DFT results

We ran r2SCAN meta-GGA on ReY6O12 (R-3) and found that its mean atomic spin moment of rhenium including its induced spin density is 1 μB. We ran r2SCAN meta-GGA on Fe6Sc12Sb (Im-3) and found that its density of electronic states at ε_F is 0.93 per eV per atom. When AlAgSc (P-6m2) is calculated with r2SCAN meta-GGA, the reflectivity at 450 nm is 44 %, the reflectivity at 550 nm is 50 %, the reflectivity at 633 nm is 59 % and the reflectivity at 650 nm is 60 %. We ran r2SCAN meta-GGA on Rb3CmV2O8 (P-3m1) and found that its vanadium 3d occupation number per atom is 3.0, its occupied V 3d band center relative to the valence band maximum is -3.49 eV, its oxygen 2p occupation number per atom is 4.9 and its occupied O 2p band center relative to the valence band maximum is -2.44 eV.